Calculated properties

A (110) slab of CsCl-type IrY (slab: large) was studied in RPBE, where its adsorption energy of NH3 by RPBE equals -0.60 eV. Within RPBE, a (011̄) slab of triclinic indium orthovanadate (#2) (remark: relaxed again to a volume 9% larger than its try's) is found to have an adsorption energy of NH3 by RPBE of -1.25 eV.